Simulation summary

We ran r²SCAN+D3(BJ) on Rb4Au2O (C2/m) (remark: doubtful) and found that its harmonic average of the effective mass of holes over crystal directions is 6.659 m_e.
When CdBe2Se2S (Cc) is calculated with PBEsol, the harmonic average of the effective mass of holes over crystal directions is 0.420 m_e and the mixing enthalpy with respect to Cc CdBe2S3 and Cc CdBe2Se3 is 5.414 meV/atom.
We ran r2SCAN on La5NO2Se2S2 (C2/m) and found that its harmonic average of the effective mass of holes over crystal directions is 2.143 m_e and its mixing enthalpy with respect to C2/m La5NO2S4 and C2/m La5NO2Se4 is -3.498 meV/atom.
We ran r2SCAN on CuAuBi2Te6 (Cm) and found that its harmonic average of the effective mass of holes over crystal directions is 0.345 m_e and its mixing enthalpy with respect to Cmc21 CuBiTe3 and Cmc21 AuBiTe3 is 1.748 meV/atom.
We ran PBEsol on CaYAgTe3 (Cmcm) and found that its harmonic average of the effective mass of holes over crystal directions is 0.367 m_e and its highest Γ-point phonon frequency of the simulation cell is 177.8 cm^-1.
When a sheet of ZrSSe (P2/m) (3 layers) is calculated with vdW-DF, the harmonic average of the effective mass of holes over crystal directions is 0.201 m_e.
When a sheet of InGaSe2 (P3m1) (1 layer) is calculated with r²SCAN+D3(BJ), the harmonic average of the effective mass of holes over crystal directions is 3.509 m_e.
We ran r²SCAN+SOC on Zn2WMoN4 (P-6m2) and found that its harmonic average of the effective mass of holes over crystal directions is 0.742 m_e.
When Pb2SrCaTe4 (P2/m) is calculated with r2SCAN, the harmonic average of the effective mass of holes over crystal directions is 0.322 m_e, the G_Hill is 23.49 GPa, the modulus of elasticity (Hill average) is 58.82 GPa, the ν_VRH is 0.252, the longitudinal acoustic velocity (polycrystalline average) is 3.384 km s⁻¹ and the shear sound speed (polycrystalline) is 1.949 km s⁻¹.
We ran LDA on Li2ReBr6 (P-31m) (remark: not the ground state; doubtful) and found that its harmonic average of the effective mass of holes over crystal directions is 1.513 m_e.
We ran TASK on a freestanding sheet of ordered AuBr0.5I0.5 (P42cm) (1L) and found that its harmonic average of the effective mass of holes over crystal directions is 0.486 m_e.
We ran rev-vdW-DF2 on a sheet of TiSn3S8 (P2/m) (1 layer) and found that its harmonic average of the effective mass of holes over crystal directions is 0.319 m_e.
We ran rVV10 on a freestanding sheet of Ge2ZrF8 (C2/m) (1L) (remark: doubtful) and found that its harmonic average of the effective mass of holes over crystal directions is 1.635 m_e.
When SrMg5Se5S (Cm) is calculated with HSE06, the harmonic average of the effective mass of holes over crystal directions is 0.441 m_e and the mixing enthalpy with respect to C2/m SrMg5Se6 and C2/m SrMg5S6 is 6.546 meV/atom.
We ran r²SCAN+D3(BJ) on Ag2GeS2Se (Cmc21) (remark: doubtful) and found that its harmonic average of the effective mass of holes over crystal directions is 0.832 m_e.
We ran r2SCAN on Cd2Zn2STe3 (Cm) and found that its harmonic average of the effective mass of holes over crystal directions is 0.263 m_e.
When Ba5Se2S2Te (Cm) is calculated with r2SCAN (remark: doubtful), the harmonic average of the effective mass of holes over crystal directions is 0.568 m_e.
We ran PBEsol on Hg2Mg2Zn2SSe5 (Cm) and found that its harmonic average of the effective mass of holes over crystal directions is 0.246 m_e and its mixing enthalpy with respect to Cm Hg2Zn4SSe5 and Cm Hg2Mg4SSe5 is 6.178 meV/atom.
We ran HSE06 on CZGS (C2) and found that its harmonic average of the effective mass of holes over crystal directions is 0.461 m_e.
When a freestanding sheet of YSiTe3 (P-31m) (1L) is calculated with optB88-vdW, the harmonic average of the effective mass of holes over crystal directions is 0.253 m_e.
When calcium fluoride (Fm-3m) is calculated with rSCAN, the harmonic average of the effective mass of holes over crystal directions is 2.034 m_e.
We ran PBEsol on Cs2InBr3Cl2 (Cm) (remark: doubtful: two programs disagree under PBEsol) and found that its harmonic average of the effective mass of holes over crystal directions is 1.462 m_e.
We ran AM05 on Mg6SSe5 (C2/m) and found that its harmonic average of the effective mass of holes over crystal directions is 0.371 m_e.
When Mg3SnSTe3 (Cm) is calculated with OFR2, the harmonic average of the effective mass of holes over crystal directions is 0.370 m_e and the median of the optical transition energies is 3.466 eV.
When a freestanding sheet of In3Ga5Se4S4 (Pm) (1L) is calculated with r2SCAN, the harmonic average of the effective mass of holes over crystal directions is 2.915 m_e.
We ran LMBJ on ordered MgS0.2Te0.8 (I-4m2) (remark: doubtful) and found that its harmonic average of the effective mass of holes over crystal directions is 0.645 m_e.
When Sn4RuP4 (P1) is calculated with MS-PBEl (remark: doubtful), the harmonic average of the effective mass of holes over crystal directions is 0.857 m_e.
We ran LDA on YAgOSe (R-3m) and found that its harmonic average of the effective mass of holes over crystal directions is 0.866 m_e.
We ran AK13 on Mg2Sn2GeO8 (C2) (remark: doubtful) and found that its harmonic average of the effective mass of holes over crystal directions is 3.150 m_e.
When Cr3CoTe4Br4 (P1) is calculated with rVV10, the harmonic average of the effective mass of holes over crystal directions is 0.886 m_e, the largest atomic spin magnetic moment is 3.061 μ_B and the mixing enthalpy with respect to C2/m CoTeBr and C2/m CrTeBr is 17.94 meV/atom.
When Ag2SnSe3 (Cmc21) is calculated with r²SCAN+D3(BJ)-ATM (remark: doubtful: the gap is so narrow that the bands may be inverted), the harmonic average of the effective mass of holes over crystal directions is 0.218 m_e.
When In5AlAs2P4 (P1) is calculated with r2SCAN, the harmonic average of the effective mass of holes over crystal directions is 0.216 m_e and the mixing enthalpy with respect to R3 In5AlAs6 and R3 In5AlP6 is 2.509 meV/atom.